Calculations on GeSi5N8 [Pm] with vdW-DF-C09 (remark: doubtful: it includes the strain energy of another functional's geometry) yield an energy of formation of -1.17 eV per atom.
With PBE, we obtain for trigonal VNb2CN2 [P-3m1, no. 164] an energy of formation of -0.85 eV per atom.